First-principles data

PBEsol gives TiRhCuSi2 (space group I-4m2) a bulk elastic modulus of 179 GPa. PBEsol predicts that Eu₆STe₅ (space group C2/m, no. 12) has an avg. NN distance at the Eu site (6 neighbors) of 3.142 angstrom. HISS predicts that Cu2HgSnS2Se2 (space group C2) has a theoretical E_gap of 1.12 eV. sX-LDA predicts that RbLaSnBr₆ (space group P312, no. 149) (+2% biaxial strain in the (11-20) plane, other dimensions held) has a theoretical min. direct gap of 3.975 eV. PBEsol+DMFT predicts that Na₂CoSnO₄ (space group P2/m, no. 10) has a maximum long-time d-shell magnetic moment in the paramagnetic phase of 2.882 μB and a largest instantaneous d-electron local moment of 2.904 μB. BLYP gives ZrHfN₂ (space group P-6m2, no. 187) (on the lattice of ZrMoN2) a near-Fermi-level density of states (DOS, window half-width ≈ 0.2 eV) of 0.313 states/eV per atom and an average vF of 5.009 10⁵ m/s. B3LYP+SOC predicts that MgB2SeS3 (space group Cm) has a theoretical E_gap of 3.26 eV. HSE06 predicts that CuZnGaSe3 (space group Cm) has a theoretical E_gap of 1.17 eV. r²SCAN predicts that InNi₂Sn (space group P4/mmm, no. 123) (on the lattice of PdNi2Sn) has a near-Fermi-level density of states (DOS, window half-width ≈ 0.2 eV) of 0.396 states/eV per atom, an average vF of 6.636 10⁵ m/s, a maximum local spin moment of 0.000 μB, a Drude plasma energy ħω_p averaged over directions of 6.443 eV, an intraband plasma energy for polarisation parallel to the basal plane of 6.178 eV and an unscreened plasma frequency along c of 6.944 eV. optB88-vdW gives Pb2TeBr2 (space group C2/m) a cell volume per atom of 36.5 Å3/atom. HSE06 gives Cd₄SSe₃ (space group Pmn2₁, no. 31) (at 3 GPa) a minimum optical phonon frequency ω_min at the Γ point (imaginary modes negative) of 31.53 cm-1. r²SCAN gives GeSi₅ (space group I-4m2, no. 119) (-0.8% uniaxial strain along [001]) a theoretical min. direct gap of 0.691 eV.